DFT results

- VGe2 (space group I4/mcm, #140): r2SCAN reflectivity at 450 nm 52 %, reflectivity at 550 nm 54 %, reflectivity at 633 nm 55 %, reflectivity at 650 nm 55 %
- Sc6GaAs2Se3 (space group C2/m, #12): r2SCAN reflectivity at 450 nm 33 %, reflectivity at 550 nm 33 %, reflectivity at 633 nm 37 %, reflectivity at 650 nm 37 %
- LaRuGa5 (space group P4/mmm): r2SCAN reflectivity at 450 nm 54 %, reflectivity at 550 nm 51 %, reflectivity at 633 nm 53 %, reflectivity at 650 nm 54 %
- Pd5Te6 (space group C2/m, #12): r2SCAN reflectivity at 450 nm 60 %, reflectivity at 550 nm 76 %, reflectivity at 633 nm 80 %, reflectivity at 650 nm 80 %
- Sr3Au4In2Ga2 (space group P-3m1, #164): r2SCAN reflectivity at 450 nm 59 %, reflectivity at 550 nm 59 %, reflectivity at 633 nm 64 %, reflectivity at 650 nm 64 %
- Zr3Rh4P4 (space group Immm, #71): r2SCAN reflectivity at 450 nm 50 %, reflectivity at 550 nm 50 %, reflectivity at 633 nm 50 %, reflectivity at 650 nm 49 %
- TiSb3S8 (space group R-3m, #166): r2SCAN+rVV10 reflectivity at 450 nm 26 %, reflectivity at 550 nm 24 %, reflectivity at 633 nm 23 %, reflectivity at 650 nm 24 %
- ScTiPt2Cu2Al2 (space group P-4m2, #115): r2SCAN reflectivity at 450 nm 42 %, reflectivity at 550 nm 47 %, reflectivity at 633 nm 51 %, reflectivity at 650 nm 53 %
- IrPtGe2 (space group Pmc2_1, #26): r2SCAN reflectivity at 450 nm 49 %, reflectivity at 550 nm 49 %, reflectivity at 633 nm 48 %, reflectivity at 650 nm 48 %
- VMoIr2 (space group P4/mmm): r2SCAN reflectivity at 450 nm 63 %, reflectivity at 550 nm 63 %, reflectivity at 633 nm 60 %, reflectivity at 650 nm 60 %
- SrCu3 (space group Pmmn, #59): r2SCAN reflectivity at 450 nm 50 %, reflectivity at 550 nm 62 %, reflectivity at 633 nm 68 %, reflectivity at 650 nm 69 %
- Nb2V3Ge (space group P6_3/mmc, #194): r2SCAN reflectivity at 450 nm 57 %, reflectivity at 550 nm 57 %, reflectivity at 633 nm 62 %, reflectivity at 650 nm 62 %
- Ca4Rh7Bi6 (space group Im-3m, #229): r2SCAN reflectivity at 450 nm 49 %, reflectivity at 550 nm 52 %, reflectivity at 633 nm 59 %, reflectivity at 650 nm 59 %
- Sr2Ni2Ge (space group C2/c, #15): r2SCAN reflectivity at 450 nm 44 %, reflectivity at 550 nm 51 %, reflectivity at 633 nm 54 %, reflectivity at 650 nm 55 %
- Ta5Mo4Mn (space group P4/mmm): r2SCAN reflectivity at 450 nm 51 %, reflectivity at 550 nm 51 %, reflectivity at 633 nm 53 %, reflectivity at 650 nm 54 %
- Ca2Mg3Ir2 (space group C2/m): r2SCAN reflectivity at 450 nm 49 %, reflectivity at 550 nm 54 %, reflectivity at 633 nm 59 %, reflectivity at 650 nm 60 %
- Sn4Bi3 (space group R-3m, #166): r2SCAN+rVV10 reflectivity at 450 nm 93 %, reflectivity at 550 nm 93 %, reflectivity at 633 nm 93 %, reflectivity at 650 nm 93 %
- SrAg8Zn4 (space group I4/mmm): r2SCAN reflectivity at 450 nm 77 %, reflectivity at 550 nm 81 %, reflectivity at 633 nm 81 %, reflectivity at 650 nm 81 %
- YRh2Ga (space group P4/mmm, #123): r2SCAN reflectivity at 450 nm 52 %, reflectivity at 550 nm 55 %, reflectivity at 633 nm 52 %, reflectivity at 650 nm 52 %
- ScPdPtSn (space group F-43m): r2SCAN reflectivity at 450 nm 33 %, reflectivity at 550 nm 44 %, reflectivity at 633 nm 60 %, reflectivity at 650 nm 62 %
- LaPt3Au2 (space group P6/mmm): r2SCAN reflectivity at 450 nm 53 %, reflectivity at 550 nm 59 %, reflectivity at 633 nm 60 %, reflectivity at 650 nm 60 %
- TaNiAu2 (space group P4mm, #99): r2SCAN reflectivity at 450 nm 44 %, reflectivity at 550 nm 60 %, reflectivity at 633 nm 67 %, reflectivity at 650 nm 68 %
- MgZrCu (space group P-62m): r2SCAN reflectivity at 450 nm 55 %, reflectivity at 550 nm 55 %, reflectivity at 633 nm 63 %, reflectivity at 650 nm 64 %
- PdPtCuGe (space group F-43m, #216): r2SCAN reflectivity at 450 nm 35 %, reflectivity at 550 nm 48 %, reflectivity at 633 nm 59 %, reflectivity at 650 nm 60 %
- ZrTa3C4 (space group Pm-3m, #221): r2SCAN reflectivity at 450 nm 26 %, reflectivity at 550 nm 37 %, reflectivity at 633 nm 58 %, reflectivity at 650 nm 62 %
- Mg2Pt2Zn3 (space group C2/m, #12): r2SCAN reflectivity at 450 nm 56 %, reflectivity at 550 nm 73 %, reflectivity at 633 nm 77 %, reflectivity at 650 nm 78 %
- CaY4S6 (space group Cmcm, #63): r2SCAN reflectivity at 450 nm 13 %, reflectivity at 550 nm 12 %, reflectivity at 633 nm 20 %, reflectivity at 650 nm 21 %
- YPtZnGe2 (space group I-4m2, #119): r2SCAN reflectivity at 450 nm 51 %, reflectivity at 550 nm 49 %, reflectivity at 633 nm 53 %, reflectivity at 650 nm 53 %
- Mg5InSn4 (space group P4/mmm): r2SCAN reflectivity at 450 nm 71 %, reflectivity at 550 nm 63 %, reflectivity at 633 nm 92 %, reflectivity at 650 nm 94 %
- MgPt5P (space group P4/mmm): r2SCAN reflectivity at 450 nm 62 %, reflectivity at 550 nm 61 %, reflectivity at 633 nm 61 %, reflectivity at 650 nm 61 %
- Sr2Zn15In2 (space group R-3m): r2SCAN reflectivity at 450 nm 75 %, reflectivity at 550 nm 73 %, reflectivity at 633 nm 73 %, reflectivity at 650 nm 72 %
- Cu4AuSb (space group F-43m): r2SCAN reflectivity at 450 nm 57 %, reflectivity at 550 nm 67 %, reflectivity at 633 nm 73 %, reflectivity at 650 nm 74 %